Calculated properties

formula  symmetry  theory  remark  result
Li6PO5I  F-43m  r²SCAN  -  heat of formation -2.3 eV atom⁻¹
Ti3Pt2Al  P4/mmm  r2SCAN+SOC  -  heat of formation -0.8 eV atom⁻¹
In3AlN2Sb2  Pm  HSE06  -  calculated VBM–CBM gap 0.0 eV
SnSe  R-3m  r2SCAN+rVV10  -  lowest ω_opt(Γ) (< 0 if imaginary) 58.84 cm⁻¹
ScTaO4  P21/c  LAK  -  calculated VBM–CBM gap 3.4 eV
ordered Sc0.625In0.375N  Immm  PET-OMAD-S (machine-learned potential)  without LO-TO splitting  highest Γ-point phonon frequency 600 cm⁻¹
Cd2MgS2Te  I-4m2  SevenNet-l3i5 (machine-learned potential)  -  heat of formation -0.8 eV atom⁻¹
Tl2MnSnSe4  I-42m  HSE06  -  total magnetic moment per atom 0.0 Bohr magnetons per atom